Computed values

- 4H-SiC (space group P63mc), F on C's site next to interstitial N, 4H polytype, charge +1, spin 1/2, on the hexagonal site of C, about Cs symmetry, nucleus: Si with 3 C at 1.85 to 1.89 Å and 1 N at 1.86 Å, 1.86 Å from the atom with the most spin, mean of 2 alike: PBEsol on HSE06 geometries (remark: a lower, rearranged state exists) net unpaired spin inside the atomic Voronoi polyhedron 0.001 electrons